- O vacancy near the interface of orthorhombic HfO2(100) on amorphous SiO2, 4.5 Å inside o-HfO2 from interface #1, site with 3 Hf neighbours: TASK (remark: one site in one model; the same calculation in HSE06 missed its lab check) Fermi energy, from the orthorhombic HfO2 VBM, at which charge states +1 and 0 are equally stable 3.91 eV, Fermi energy, from the orthorhombic HfO2 VBM, at which charge states 0 and -2 are equally stable 4.99 eV